Computed values

Formula, Space group, System, Theory, Remark, Result
rock-salt CsF, -, -, DFT (LDA), -, hole effective mass (harmonic mean over directions) 1.567 m_0
Cd2ZnSSe2, Cmc21, "+2.4% uniaxial strain along [100], other dimensions held", DFT (r2SCAN), -, hole effective mass (harmonic mean over directions) 0.360 m_0; ΔE vs. the undeformed cell 3.460 meV per atom; uniaxial stress (tension positive) 2.033 GPa
β-PbO, No. 57, under 1 GPa pressure, rev-vdW-DF2, -, hole effective mass (harmonic mean over directions) 1.943 m_0
trigonal Ge3Cl4Br2, No. 164, -, r2SCAN+rVV10, doubtful, hole effective mass (harmonic mean over directions) 1.215 m_0
C10H8I2N2Pt, C2/c, at 4 GPa, DFT (r2SCAN), doubtful, hole effective mass (harmonic mean over directions) 2.141 m_0
triclinic C4H6Cl10Si4, No. 2, -, r2SCAN+D3(BJ), doubtful: the cell isn't fully relaxed, hole effective mass (harmonic mean over directions) 2.025 m_0
cubic CsTaCl6, No. 216, -, MS-B86bl, doubtful, hole effective mass (harmonic mean over directions) 6.057 m_0
tetragonal MgAg2SiTe4, No. 121, -1.5% strain applied along the [110] axis, DFT (r2SCAN), -, hole effective mass (harmonic mean over directions) 0.288 m_0; ΔE vs. the undeformed cell 0.944 meV per atom; uniaxial stress (tension positive) -0.635 GPa